- ordered NiGe0.5Si0.5 (space group No. 11), iron interstitial: DFT-r2SCAN change in total cell magnetisation on addition of one iron atom 0.00 μB